We ran HSE06 on interstitial O in non-crystalline Ga-Zn oxide of metal ratio Ga:Zn = 1:1 (site of a peroxide dumbbell at defect charge 0, one O lying 1.91 Å from Ga and 2.00 Å from Zn, its partner 1.89 Å from Ga and 2.32 Å from Zn) (remark: a learned potential made the glass; not checked against measurements, and a related check on crystals missed; the RPA puts such levels lower in energy; one site in one model) and found that its transition level below conduction band (0/-2) is 1.48 eV. When amorphous InGaZnO4 with one O atom replaced by F (nearest neighbors of the original O atom: Ga (1.90 Å), Zn (2.13 Å), In (2.18 Å), In (2.25 Å)) is calculated with HSE06 (remark: a learned potential made the glass; not checked against measurements; one site in one model), the transition level below conduction band (+1/-1) is -0.55 eV. We ran HISS on F on O's site in amorphous In-Ga-Zn oxide (In:Ga:Zn = 4:1:1) (mean over sites) (remark: a learned potential made the glass; not checked against measurements; some sites trap no further electrons; some of its traps are shallow in r2SCAN, and may ionise in a larger cell) and found that its transition level below conduction band (+1/-1) is -0.96 eV. We ran HISS on (O2)_i in amorphous In–Ga–Zn–O (In:Ga:Zn = 2:1:3) (site: beside a void, form at q = 0: triplet O2, metal bonds: none on the first O, Zn at 2.19 Å on the second O) (remark: a learned potential made the glass; not checked against measurements, and a related check on crystals missed; one site in one model) and found that its transition level below conduction band (0/-2) is 1.17 eV, its transition level below conduction band (0/-1) is 1.41 eV and its transition level below conduction band (-1/-2) is 0.94 eV. When interstitial O in non-crystalline In-Ga oxide of metal ratio In:Ga = 2:1 (site hosting a peroxide anion at net defect charge 0, cation–O distances 2.07 Å (Ga), 2.31 and 2.55 Å (both In) for one atom, 2.14 and 2.19 Å (both In) for the other) is calculated with r2SCAN (remark: a learned potential made the glass; not checked against measurements, and a related check on crystals missed; a single hole may be bound too weakly; one site in one model), the transition level below conduction band (0/-1) is 0.21 eV, the transition level below conduction band (-1/-2) is 0.89 eV, the transition level above valence band (0/-1) is 1.24 eV and the transition level above valence band (-1/-2) is 0.56 eV. When N on O's site in amorphous In-Ga oxide (In:Ga = 1:5) (at an O site originally bonded to Ga at 1.89 Å, Ga at 1.93 Å, Ga at 2.06 Å, Ga at 2.28 Å) is calculated with DD-PBE0 (remark: a learned potential made the glass; not checked against measurements, and a related check on crystals missed; one site in one model; includes a lasting rearrangement of the glass), the transition level below conduction band (+1/-1) is 1.96 eV and the transition level above valence band (+1/-1) is 2.38 eV. We ran DD-PBE0 on a substitutional nitrogen impurity (N_O) in an amorphous oxide of In and Zn in the atomic ratio 1:3 (O site, d(O–Zn) = 1.93, 2.02, 2.03 Å and d(O–In) = 2.11 Å in the defect-free cell) (remark: a learned potential made the glass; not checked against measurements, and a related check on crystals missed; a single hole may be bound too weakly; one site in one model) and found that its transition level below conduction band (+1/0) is 0.92 eV, its transition level below conduction band (0/-1) is 1.05 eV, its transition level above valence band (+1/0) is 1.85 eV and its transition level above valence band (0/-1) is 1.73 eV. When O interstitial in amorphous In-Ga-Zn-O (In:Ga:Zn = 1:2:1) (site relaxing to a peroxide at q = 0, with O–Ga = 1.97 Å and O–Zn = 2.06 Å on one O, O–In = 2.15 and 2.16 Å on the other) is calculated with HSE06 (relaxed in HSE06) (remark: a learned potential made the glass; not checked against measurements, and a related check on crystals missed; the RPA puts such levels lower in energy; one site in one model), the transition level below conduction band (0/-2) is 0.85 eV.